First-principles data

1. amorphous SiO2 with 4.1 OH per nm², reaction O-[C3H9Si]* + RuCp2 → O-Ru(C5H5)* + [C3H9Si]C5H5 (RuCp2 = bis(cyclopentadienyl)ruthenium) at a full inhibitor layer of (dimethylamino)trimethylsilane (bound by SiMe3(NMe2) + H* → SiC3H9* + C2H7N; 2.8 per nm²), less one molecule per cell,, 1.45 nm² cell, gas at 10 Pa: transition-state theory on HSE06-D3(BJ)//r2SCAN+rVV10 (remark: not checked against measurements; a higher saddle may lie on the way; an unconfirmed saddle; one patch of a glass that a learned potential made; the slab has a lower form; with estimated vibrations) log10 of the first-order rate constant for reaction of the adsorbed species, in s⁻¹, at 250 °C -29.6
2. amorphous Al2O3 with 7.2×10¹⁴ OH/cm², reaction Mo(MeCp)(CO)2(NO) → Mo(MeCp)(CO)(NO)* + CO (Mo(MeCp)(CO)2(NO) = dicarbonyl(methylcyclopentadienyl)(nitrosyl)molybdenum) at a full inhibitor layer of (dimethylamino)trimethylsilane (bound by SiMe3(NMe2) + H* → SiC3H9* + C2H7N; 2.7 per nm²), 1.11 nm² cell, gas at 10 Pa: transition-state theory on rev-vdW-DF2//r2SCAN+rVV10 (remark: not checked against measurements; an unconfirmed saddle; one patch of a glass that a learned potential made; the slab has a lower form; with estimated vibrations) log10 of the first-order rate constant for reaction of the adsorbed species, in s⁻¹, at 250 °C -16.3